When Sb on Si's site next to interstitial Cl in diamond cubic Si in Fd-3m (net spin 1 μB at charge +1 and 0 μB at charge 0, in a metastable form at charge +1) is calculated with DFT (r2SCAN) (remark: it has rearranged away from the named sites; one charge is never the lowest (negative U); the pair isn't bound at some charges; such values missed their lab check), the Franck–Condon relaxation energy in charge state +1 after a vertical transition from charge state 0 is 0.14 eV, the Huang–Rhys factor for lattice relaxation after the charge-state change 0 → +1, evaluated in charge state +1 is 13, the effective phonon energy ħΩ in charge state +1, along the +1/0 configuration coordinate is 11 meV, the Franck–Condon relaxation energy in charge state 0 after a vertical transition from charge state +1 is 0.13 eV, the Huang–Rhys factor for lattice relaxation after the charge-state change +1 → 0, evaluated in charge state 0 is 12 and the effective phonon energy ħΩ in charge state 0, along the +1/0 configuration coordinate is 11 meV.
When bond cleavage in Mo(NH)Cl₃* yielding MoNCl₃* and H* on the Mo/N-terminated (001) facet of β-phase Mo₂N is calculated with rev-vdW-DF2 (remark: this method puts whole depositions too far uphill; the program warned about an electronic state), the ΔE of reaction with adsorbates at infinite separation is -0.09 eV.
We ran hybrid DFT (HSE06) on charge-compensated Y/Ce co-doped polar orthorhombic Hf₀.₅Zr₀.₅O₂ (Pca2_1) with Y on 6.25% and Ce on 3.12% of cation sites and vacancies on 1.56% of O sites (zero pressure, one Zr₁₅Hf₁₄Y₂CeO₆₃ SQS) (remark: not checked against measurements) and found that its unit-cell parameter a is 5.272 Å, its b-axis length is 5.075 Å and its lattice constant c is 5.111 Å.
When the band of the bend of OH bonded to two Hf (mixed with the skeletal bend at OH bonded to two Hf; antisymmetric Hf-O stretch of OH bonded to two Hf; the 5th highest in wavenumber of 5 such; one mode per cell) at the reacting site after the step O-H* + HfCl4 → O-HfCl3* + HCl on hydroxylated (001) surface of monoclinic HfO₂ with 7.6 bridging OH groups per nm² (1.1 nm² surface cell) is calculated with r²SCAN+rVV10 (remark: such values missed their lab check in r2SCAN+rVV10; the product may have lower forms; less sure, as it couples to atoms that were held), the harmonic vibrational frequency is 525 1/cm.
We ran r²SCAN+rVV10 on the etch step (*O)2SiF2 + H(g) → (*O)SiF2• + *OH (H• breaking the Si-O back bond, from the O side; once the site has reacted with 1 HF) on amorphous SiO₂ with a surface OH density of 4.1 nm⁻² (Si–F = 1.57/1.58 Å and Si–O = 1.60/1.61 Å for one Si of the site before scission of its 1.61 Å bond, 1.45 nm² supercell) (remark: one patch of a glass that a learned potential made; one site of one small amorphous model; the surface is metastable, as it has a lower form) and found that its ΔE_ZPE, adsorbed reactant to TS is 0.05 eV, its vibrational zero-point correction to the saddle-point energy relative to the infinitely separated reactants is 0.08 eV, its zero-point energy term in the adsorption energy of the pre-reaction complex is 0.02 eV and its ΔZPE of reaction, from isolated reactants to product is 0.24 eV.
We ran HSE06 on r²SCAN+rVV10 geometries on perovskite SrHfO3 ((001) film at +1% biaxial strain, space group Pnma) (remark: not checked against measurements) and found that its computed band-gap energy is 5.82 eV.
When a free-standing (100)-oriented anatase TiO₂ film (I41/amd, 8 cation layers thick) (bare surfaces) is calculated with one-shot HSE06 on r²SCAN+rVV10 orbitals and geometries (remark: not checked against measurements; one-shot gaps come out too wide in this compound; the k-mesh can miss a band edge), the depth of the conduction band minimum below the vacuum level, averaged over both faces is 3.94 eV and the computed band-gap energy (counting any surface states) is 4.14 eV.
When the gas-phase dissociative ionization e⁻ + Hhfac → CF3C(O)CHC(CF2)OH⁺ + F + 2 e⁻ (parent molecule: hexafluoroacetylacetone (enol)) is calculated with ωB97M-V//ωB97X-D3(BJ), the 0 K thermochemical limit for the reaction is 13.35 eV.